Calculated properties

With r2SCAN-D4//ωB97X-D3(BJ), we obtain for the bimolecular gas-phase insertion step SiF2 + BCl3 → BCl2SiClF2 (remark: the same calculation in ωB97M-V missed its lab check on activation energies) an enthalpy barrier at 298 K with respect to the free reactants on the singlet potential energy surface of 0.5 kJ/mol.
With ωB97M-V//PBE0-D3(BJ), we obtain for the gas-phase reaction AlH(CH3)Cl → Al(CH3) + HCl (remark: this method missed its lab check on main-group barriers) an Eyring activation enthalpy at 298 K (single step) of 297.7 kJ/mol.
Calculations on the gas-phase reaction Mo(cyclo[CH2CHCHCHCHCHCH])(CO)2 + SiF(OH)(OSiH3)2 → MoH(cyclo[CH2CHCHCHCHCHCH])(OSiF(OSiH3)2)(CO)2 (second reactant: a molecular model of a silanol beside a fluoride; surface modeled: silica) with PBE0-D3(BJ)//ωB97X-D3(BJ) (remark: not checked against measurements) yield an enthalpy barrier at 298 K with respect to the free reactants on the singlet potential energy surface of -20.4 kJ/mol.
Calculations on the vapor-phase conversion of WF6 and Al(CH3)3 into W(CH3)F5 and Al(CH3)2F by exchange of ligands with r2SCAN-D4//ωB97X-D3(BJ) (remark: not checked against measurements) yield an enthalpy barrier at 298 K with respect to the free reactants on the singlet potential energy surface of 7.3 kJ/mol.
With CCSD(T)//PBE0-D3(BJ), we obtain for the gas-phase reaction BMe2(NHMe) → BHMe2 + HN=CH2 (remark: not checked against measurements) a one-step enthalpy of the transition state relative to the reactants at 298 K of 254.1 kJ/mol.
With r2SCAN-D4//ωB97X-D3(BJ), we obtain for the gas-phase protolysis CoCp2 + CH3OH → Co(CH3O)Cp + CpH (remark: the same calculation in ωB97M-V missed its lab check on activation energies; the saddle lies below the separated products) an activation enthalpy ΔH‡ at 298 K (quartet pathway, relative to isolated reactants) of 89.9 kJ/mol.
Calculations on the gas-phase abstraction Ir(EtCp)(chd) + H → Ir(cyclo[C(CHCH3)CHCHCHCH])(chd) + H2 (chd: 1,3-cyclohexadiene) with ωB97M-V//ωB97X-D3(BJ) (remark: this method missed its lab check on activation energies) yield an activation enthalpy at 298 K relative to the separated reactants on the doublet surface of 23.6 kJ/mol.
Calculations on the oxidative addition IrCl(CO)2(g) + NH3(g) → IrH(NH2)Cl(CO)2(g) with PW6B95-D3(BJ)//ωB97X-D3(BJ) (remark: the same calculation in ωB97M-V missed its lab check on activation energies) yield an enthalpy barrier at 298 K with respect to the free reactants on the singlet potential energy surface of 17.8 kJ/mol.
Calculations on the gas-phase reaction BiH2(OiPr) → BiH + iPrOH with ωB97M-V//PBE0-D3(BJ) (remark: not checked against measurements; the products need a change of spin) yield a one-step enthalpy of the transition state relative to the reactants at 298 K of 149.6 kJ/mol, a Δ‡G (one step, 298 K, 1 bar) of 151 kJ/mol, a Δ‡G (one step, 500 K, 1 bar) of 151 kJ/mol and a Δ‡G (one step, 700 K, 1 bar) of 152 kJ/mol.
With r2SCAN-D4//ωB97X-D3(BJ), we obtain for the gas-phase abstraction Ir(MeCp)(chd) + CH3 → Ir(cyclo[CH2CHCHCHCHCH])(MeCp) + CH4 (chd: 1,3-cyclohexadiene) (remark: the same calculation in ωB97M-V missed its lab check on activation energies) an activation enthalpy at 298 K relative to the separated reactants on the doublet surface of 19.2 kJ/mol.
Calculations on the gas-phase reaction SiH3OCH(CH2N(CH3)2)(CH3) → Hdmap + SiH2 (Hdmap: 1-dimethylamino-2-propanol) with r2SCAN-D4//PBE0-D3(BJ) (remark: the same calculation in ωB97M-V missed its lab check on main-group barriers; the saddle lies below the separated products) yield an Eyring activation enthalpy at 298 K (single step) of 246.8 kJ/mol.
Calculations on the gas-phase reaction Be(NMe2)2 → BeH(NMe2) + MeN=CH2 with CCSD(T)//PBE0-D3(BJ) (remark: not checked against measurements; the saddle lies below the separated products) yield a one-step enthalpy of the transition state relative to the reactants at 298 K of 169.8 kJ/mol.